Zr3Se4Te2, S(Te) in a sheet, 16.7% S substitution by r2SCAN → IP 5.43 eV